| formula | symmetry | system | method | density of electronic states g(E) within roughly 0.2 eV on either side of the Fermi level [states/eV per atom] | avg. Fermi velocity v_F [10⁵ m/s] | strain energy [meV atom⁻¹] | average in-plane normal stress (+ tensile, − compressive) [GPa] |
|---|---|---|---|---|---|---|---|
| IrPt | R-3m | -1.5% biaxial strain in the (10-10) plane | GGA-PBEsol | 1.234 | 5.132 | 11.46 | -8.657 |